DFT results

1. wurtzite AlN [P63mc], Ga on Al's site next to Mg on Al's site, charge 0, spin 1/2, about Cs symmetry, nucleus: Al with 4 N at 1.87 to 1.90 Å, 1.9 Å from the atom with the most spin, mean of 2 alike: HSE (remark: the isotropic part lacks core polarization) ²⁷Al Fermi contact coupling A_iso -26.0 MHz, ²⁷Al dipolar hyperfine coupling b (A∥ = a_iso + 2b) 1.02 MHz